Within HISS, O vacancy with 2 added H atoms near the amorphous Al₂O₃/amorphous InGa₃Zn₂O₈ interface (1.1 Å deep in a-InGa₃Zn₂O₈, measured from interface 1) (remark: one site in one model; a metastable level in HSE06; the same calculation in HSE06 missed its lab check) is found to have a (+1/0) charge transition level above the VBM of amorphous InGa₃Zn₂O₈ of 1.84 eV.